Cd<sub>2</sub>MgS<sub>2</sub>Se in #119
functional: PET-MAD-S 1.6 (machine-learned potential)
E<sub>form</sub>: -1.1 eV per atom

Li2AlF5 in P4/mmm
functional: DFT (PBEsol)
remark: without LO-TO splitting
highest Γ-point phonon frequency: 806 cm⁻¹

Sn<sub>3</sub>PtBa in #107, on the lattice of BaPtGe3
functional: r2SCAN meta-GGA
DOS within ~0.2 eV of E<sub>F</sub>: 0.267 states/eV per atom
directionally averaged bare plasma frequency: 4.804 eV
free-carrier plasma energy in the ab plane: 5.054 eV
free-carrier plasma energy in the c direction: 4.258 eV
mean ρ<sub>0</sub> × λ over crystal directions: 18.43 10⁻¹⁶ Ω m²
ab-plane ρ × λ: 17.13 10⁻¹⁶ Ω m²

SnCdSeTe in Pmn21
functional: rVV10
incompressibility: 42 GPa